Al8P4Sb3As [R3m, rhombohedral] | SCAN (remark: doubtful: it includes the strain energy of another functional's geometry) | energy of mixing from Al2PAs and Al2PSb in the R3m structure 9.459 meV/atom